Calculated properties

| compound | system | theory | remark | result |
|---|---|---|---|---|
| reaction H2O* + O* → 2 OH* on Al-terminated RuAl(100) precovered with 20.5 O per nm² | 1.07 nm² cell | rev-vdW-DF2 | not checked against measurements; the surface itself rearranges; an adsorbed state may be short-lived; the layer rearranges into a higher form than its reference, and a lower one may exist; the layer has a lower arrangement that the search missed; may include a further rebuilding of the surface | reaction energy (each species adsorbed separately) -2.55 eV |
| polar orthorhombic (Pca21) HfO2 with Al on 3.12% of the cation sites and V on 3.12% of the cation sites | stress-free, one quasi-random Hf30AlVO64 cell | DFT (r2SCAN) | not checked against measurements | mean optical permittivity 4.78 |